Calculated properties

With PET-MAD-S 1.6 (machine-learned potential), we obtain for monoclinic LaYLu4N6 [C2, No. 5] (remark: doubtful: the cell and its end members may not have kept one structure) an alloy formation enthalpy from the C2/m parent compounds LaY5N6 and LaLu5N6 of 5.359 meV per atom.
Calculations on monoclinic LaY2Lu3N6 [C2/m, No. 12] with DFT-r2SCAN (remark: doubtful: the cell and its end members may not have kept one structure) yield an alloy formation enthalpy from the C2/m parent compounds LaY5N6 and LaLu5N6 of 8.437 meV per atom.